Simulation summary

Formula & Method & Result & expt. \\
\hline
B8 barium oxide & HSE06 & theoretical smallest direct band-gap energy Eg,dir 3.84 eV; volumetric mass density 6.23 g/cm3; formation energy with respect to competing phases 23 meV atom⁻¹ & BaO (NaCl type, Fm-3m): smallest direct gap 3.98 eV (single crystal, 2 K, direct gap at X point); BaO (halite, Fm-3m): density 6.09 g/cm³ (calculated from molar volume) \\
half-Heusler TiPtGe & HSE06 & theoretical smallest direct band-gap energy Eg,dir 2.57 eV & - \\